Simulation summary

HSE06-D3(BJ)//r²SCAN+rVV10 with a CCSD(T) cluster correction run on α-cristobalite SiO2(101) with 4.9 NH2 per nm², etch step (*O)SiF3 + HF(g) → *OH + SiF4(g) (HF breaking the last Si-O back bond; once the site has reacted with 2 HF), 1.63 nm² cell (remark: r2SCAN+rVV10 missed its lab check on barriers; the surface is metastable, as it has a lower form) finished: intrinsic activation barrier (referenced to the adsorbed reactants) = 1.42 eV, ETS (relative to separated reactants) = 0.71 eV, backward barrier from the surface-bound products = 0.92 eV
HSE06-D3(BJ)//r²SCAN+rVV10 with a ωB97M-V cluster correction run on β-Si3N4(0001) (NH2: 6.0/nm², NH: 6.0/nm²), reaction N-H* + TiBr4 → N-TiBr3* + HBr (first ligand exchange), periodic cell with a 1.50 nm² cross section (remark: r2SCAN+rVV10 missed its lab check on barriers; a lower path may exist) finished: activation energy (from an intermediate) = 0.99 eV, energy of the transition state with respect to the infinitely separated reactants = -0.19 eV, reverse activation barrier from an intermediate = 0.38 eV, overall energy barrier including desorption (largest rise from any state to a subsequent one) = 0.99 eV
rev-vdW-DF2//r²SCAN+rVV10 run on SH/H-terminated Ge(100)-(2×1), one SH and one H per dimer, with the SH groups all on one side of the row, etch step (*Ge)2(*GeH)Ge(SH) + H2O(g) + H2O(g) → (*Ge)2(*GeH)Ge(OH) + H2O(g) + H2S(g) (H2O replacing SH, with a second H2O as the proton's relay), initial geometry of the site Ge: Ge–S 2.26 Å, Ge–Ge 2.45, 2.46 and 2.50 Å, 1.28 nm² in-plane cell (remark: r2SCAN+rVV10 missed its lab check on barriers) finished: ΔE‡ relative to the adsorbed state = 1.23 eV, ETS relative to the separated reactants = 0.31 eV, backward barrier from the adsorbed product state = 0.06 eV, overall barrier including desorption (largest rise from any state to a later one) = 1.41 eV
r²SCAN+rVV10 run on clean (110) surface of GaSb, reaction H2Se(g) → SeH* + H* (dissociative adsorption; SeH goes to the Ga atom and H to the Sb atom) at two bonded surface atoms (bare Ga and bare Sb), 1.58 nm² slab cell (remark: this method missed its lab check on barriers) finished: transition-state energy relative to the adsorbed state = 0.84 eV, TS energy vs. separated reactants = 0.02 eV, Ea,rev = 0.98 eV
r²SCAN+rVV10 run on hydroxylated rutile SnO2(110), with 4.7 terminal OH and 4.7 bridging OH per nm², reaction O-H* + SnMe(NMe2)3 → O-SnMe(NMe2)2* + HNMe2 (first ligand exchange), 1.29 nm² cell (remark: this method missed its lab check on barriers; no saddle was found; sensitive to the slab's thickness; the barrier from the intact adsorbed state is unknown) finished: Ea from the start of the path = 0.00 eV, overall energy barrier including desorption (largest rise from any state to a later one) = 0.66 eV
ωB97M-V//r²SCAN+rVV10 run on otherwise H-covered GaN(0001), reaction N2H4(g) + CH3* → N2H3* + CH4(g) (exchange with a surface group; the molecule's H atom bonds to the surface group's C atom, and the rest of the molecule stays on the surface) at a surface Ga atom, H on three top atoms in four, a neighbouring Ga bears H, 1.05 nm² cell (remark: not checked against measurements) finished: transition-state energy relative to the adsorbed state = 1.68 eV, TS energy vs. separated reactants = -0.65 eV, backward barrier from the adsorbed products = 1.25 eV
rev-vdW-DF2//r²SCAN+rVV10 run on Si(110), with one H on each top Si atom, reaction Si-H* + AlMe3 → Si-AlMe2* + CH4 (ligand exchange on a hydrogen-ended surface), 1.25 nm² cell (remark: not checked against measurements) finished: transition-state energy above the adsorbed reactants = 1.05 eV, energy of the transition state with respect to the infinitely separated reactants = 0.58 eV, backward activation energy from the adsorbed product complex = 1.41 eV, overall energy barrier including desorption (largest rise from any state to a subsequent one) = 1.05 eV
r²SCAN+rVV10 run on Si0.5Ge0.5(100)(2×1) with two Cl per dimer (one on each atom), etch step (*Si)SiCl3 + *Ge-Cl → *Si-*Ge + SiCl4(g), where the two that stay were already bonded before the step (SiCl4 leaving, with a neighbour's Cl; once the site has reacted with 2 HCl), cleaving the 2.38 Å bond of the Si initially bound to Cl (2.04, 2.04, 2.04 Å) and a second Si (2.38 Å), 1.22 nm² slab cell (remark: this method missed its lab check on barriers; includes the strain of a crowded layer; one random arrangement of the alloy) finished: E_act = 1.40 eV
HSE06-D3(BJ)//r²SCAN+rVV10 run on bare GaAs(110), etch step *GaF + F2(g) → *GaF-F + F (on 1 As), where F is shared with Ga (F2 splitting its F-F bond; once the site has reacted with 1 F2), 1.35 nm² cell (remark: not checked against measurements; a barrierless path may exist; a higher saddle may lie on the way; a lower path may exist; the molecule first splits at other atoms; the saddle covers only a later part of the step) finished: reaction barrier relative to the initial structure of the pathway = 0.44 eV, ETS (relative to separated reactants) = -5.20 eV
r²SCAN+rVV10 run on Ge(001)-(2×1)-H surface, reaction SnCl2(g) + H* → SnHCl2* (insertion in a surface bond) at a surface Sn atom next to Ge, 2.56 nm² slab cell (remark: not checked against measurements) finished: transition-state energy relative to the adsorbed state = 1.22 eV, TS energy vs. separated reactants = 0.37 eV, Ea,rev = 1.24 eV, energetic span of the reaction path (largest rise from any state to a later one) = 1.22 eV
r²SCAN+rVV10 run on adsorbate-free amorphous Al2O3, ligand transfer O* + Hacnac → O-H* + acnac* (acnac = 4-iminopent-2-en-2-olate), which hands acnac to a top Al atom (originally bonded to 3 O), lateral cell area of 1.11 nm² (remark: not checked against measurements; one patch of a glass that a learned potential made) finished: ΔE‡ relative to the adsorbed state = 0.21 eV, ETS relative to the separated reactants = -1.94 eV, reverse reaction barrier = 0.54 eV, effective barrier, defined as the largest rise from any state to a later state = 0.21 eV
RPBE//r²SCAN+rVV10 run on otherwise H-covered diamond(110), reaction Br* + H* → HBr(g) (recombinative desorption) at two bonded surface atoms (C-Br and C-H), 1.07 nm² cell (remark: r2SCAN+rVV10 missed its lab check on barriers; a higher saddle may lie on the way; a lower path may exist; the products lie above the transition state; the saddle covers only part of the step; the saddle may be that of another motion; the surface rearranged as it relaxed) finished: ΔE‡ = 1.57 eV, overall energy barrier including desorption (largest rise from any state to a later one) = 1.75 eV
HSE06-D3(BJ)//r²SCAN+rVV10 run on otherwise clean AlAs(110), reaction H* + H* → H2(g) (recombinative desorption) at two bonded surface atoms (Al-H and As-H), 1.36 nm² cell (remark: r2SCAN+rVV10 missed its lab check on barriers; a higher saddle may lie on the way) finished: reaction barrier = 1.24 eV, backward activation energy from the adsorbed product complex = 1.11 eV
r²SCAN+rVV10 run on Ga2O3 in the amorphous state, reaction Ga-O + NH3 → Ga-NH2 + H-O of one molecule with one Ga-O bond, one representative bond, d(Ga–O) = 2.01 Å, forming ∠Ga–O–Ga = 112° and 136°, attacked Ga bound to 6 O, leaving O to 3 Ga (remark: barely checked against measurements; a learned potential made the glass; other bonds change too; probably about 0.2 eV too low, to judge by coupled cluster on molecules; the search is unsure in glasses with a metal; a higher saddle may lie on the way) finished: energy barrier relative to the most stable pre-reaction complex at the bond = 0.96 eV
RPBE//r²SCAN+rVV10 run on RuAl(110) with 9.0 F per nm² on the terrace, etch step *RuF3 + *F → RuF4(g) (the Ru is an adatom, and takes F from the terrace), lateral cell area of 1.00 nm² (remark: not checked against measurements; a structure isn't fully relaxed; includes a rearrangement of the surface; its electronic state is in doubt; other bonds change too; r2SCAN+rVV10's magnetism here may be an artefact; the saddle may be that of another motion) finished: ETS − EIS = 1.79 eV
r²SCAN+rVV10 run on hydroxylated monoclinic HfO2(001), with 7.6 bridging OH per nm², reaction O-H* + O-Zr(NMe2)3* → (O)2Zr(NMe2)2* + HNMe2 (later ligand exchange; following O-H* + Zr(NMe2)4 → O-Zr(NMe2)3* + HNMe2; the grafted Zr is bonded to two O and one OH of the surface), periodic cell with a 1.06 nm² cross section (remark: this method missed its lab check on barriers) finished: reaction barrier = 0.48 eV, backward activation energy from the adsorbed product complex = 1.20 eV, overall energy barrier including desorption (largest rise from any state to a subsequent one) = 1.26 eV
HSE06-D3(BJ)//r²SCAN+rVV10 run on hydroxylated wurtzite ZnO(0001), with 5.6 bridging OH per nm², reaction O-SnMe(NMe2)2* + H2O → O-SnMe(NMe2)(OH)* + HNMe2 (co-reactant's ligand exchange; following O-H* + SnMe(NMe2)3 → O-SnMe(NMe2)2* + HNMe2; the grafted Sn is bonded to one O and one OH of the surface), 1.08 nm² cell (remark: r2SCAN+rVV10 missed its lab check on barriers; a barrierless path may exist; a higher saddle may lie on the way; the polar slab has an unscreened field; the reference surface relaxed to a lower form; the surface rearranged as it relaxed) finished: transition-state energy relative to an intermediate = 1.23 eV, TS energy vs. separated reactants = -0.49 eV, reverse activation energy from an intermediate = 0.82 eV
r²SCAN+rVV10 run on InP (110) surface, no adsorbates, etch step CCl4(g) → CCl3 (near the surface, with no covalent bond to it) + Cl (on 1 In) (CCl4 breaking its C-Cl bond), lateral cell area of 1.47 nm² (remark: not checked against measurements) finished: ΔE‡ relative to the adsorbed state = 0.53 eV, ETS relative to the separated reactants = 0.05 eV, reverse reaction barrier = 0.12 eV, effective barrier, defined as the largest rise from any state to a later state = 0.53 eV